DFT results

Within PBE+D3(BJ), W$_4$S$_3$Se$_5$ (Cm) (biaxially strained by -0.75% in the (100) plane) is found to have a hole mass (harmonic mean over directions) of 0.784 m_e, an energy relative to the unstrained cell of 1.816 meV/atom and a mean in-plane stress, positive in tension of -1.985 GPa.

Within PBEsol, Zn$_2$SSe (P3m1) (-4.5% biaxial strain parallel to (0001), zero out-of-plane strain) is found to have a hole mass (harmonic mean over directions) of 0.363 m_e, an energy relative to the unstrained cell of 50.43 meV/atom and a mean in-plane stress, positive in tension of -9.238 GPa.

Mg$_3$NCl$_3$ (Pm$\bar{3}$m) was studied in r2SCAN (remark: doubtful), where its hole mass (harmonic mean over directions) equals 0.731 m_e.

ScInN2 (R-3m) was studied in WC (remark: doubtful), where its hole mass (harmonic mean over directions) equals 0.408 m_e.

B$_2$PSb (R3m) was studied in BLYP, where its hole mass (harmonic mean over directions) equals 0.259 m_e.

Within mBJ, Ta3NbN4O4 (Cm) (+3% biaxial strain in the (001) plane) (remark: doubtful) is found to have a hole mass (harmonic mean over directions) of 1.532 m_e.

WMoO$_6$ (tungsten molybdenum oxide) (P2$_1$/m) was studied in r2SCAN+rVV10, where its hole mass (harmonic mean over directions) equals 1.675 m_e.

Within PBE, γ-CuI (F$\bar{4}$3m) (biaxially strained by -2% in the (111) plane) is found to have a hole mass (harmonic mean over directions) of 0.455 m_e, an energy relative to the unstrained cell of 5.372 meV/atom and a mean in-plane stress, positive in tension of -1.501 GPa. Experiment gives unstrained CuI (γ, F-43m) a hole mass of 1.4 m_e.